Simulation summary

Ag2Cu2F7 (space group C2/m, #12)
functional: r²SCAN
volume: 14.8 Å³/atom